formula & symmetry & case & functional & calculated energy band gap [eV] \\
\hline
SrMg₂F₆ & P3̄1m & (112̄0) surface plane, 5.2 Å film & HSE06 hybrid DFT & 8.32 \\
La₄YCu₅ & P4/mmm & (110) surface plane, 5.0 Å film & r2SCAN meta-GGA & 0.00 \\
Sn2HfF8 & C2/m & - & MS-PBEl & 4.16 \\
CrCuAl & P4/nmm & (101) surface plane, 8.3 Å film & HSE12s & 0.00 \\
Ti₂TaNi & P4/mmm & - & mBEEF & 0.00 \\
MgI2 & P3m1 & - & optB86b-vdW & 3.55 \\
MgSc₅Se₆ & C2/m & (010) surface plane, 11.5 Å film & GAM & 0.00 \\
ordered Ta₀.₅Nb₀.₅C & R3m & (112̄0) surface plane, 7.7 Å film & DFT (PBEsol) & 0.00 \\
YMn₂GeSi & I4mm & (100) surface plane, 3.9 Å film & r2SCAN meta-GGA & 0.00 \\
Ba₅Bi₂O₂ & C2/m & - & HSE12 & 1.61 \\
PtSeTe & P2₁/m & (010) surface plane, 5.9 Å film & HSE06 hybrid DFT & 0.00 \\
MgCeSn₂ & I4̄2m & (100) surface plane, 8.2 Å film & DFT (PBEsol) & 0.00 \\
SrInSn₄ & Immm & (010) surface plane, 14.0 Å film & HSE06 hybrid DFT & 0.00 \\
K₂TlCl₃ & Immm & - & DFT (PBEsol) & 3.82 \\
GaAlSSe₂ & Cc & (010) surface plane, 5.7 Å film & HSE12s+SOC & 2.64 \\
Cu₂ZnBr₄ & I4̄2m & (101) surface plane, 10.0 Å film & HSE06 hybrid DFT & 3.28 \\